Computed values

Compound; Symmetry; Case; Method; Lattice thermal conductivity along the most conductive direction at 300 K (BTE, r2SCAN) [W/mK]; Average lattice thermal conductivity κ_L at 300 K without isotope scattering (Boltzmann transport equation, r2SCAN) [W/mK]; Four-phonon contribution to the total scattering rate of heat-carrying phonons at 300 K (BTE, r2SCAN) [%]; Thermal-conductivity-weighted median phonon mean free path at 300 K from r2SCAN BTE calculations [nm]; a-axis lattice thermal conductivity at 300 K (r2SCAN, phonon BTE) [W/mK]; Lattice thermal cond. κ_latt ∥ b (T = 300 K, r2SCAN, Boltzmann eq.) [W/mK]
tetragonal MgHgTe2; #122; temperature: 300; r2SCAN+rVV10; 0.72; 0.70; 34.6; 26.2; 0.69; 0.69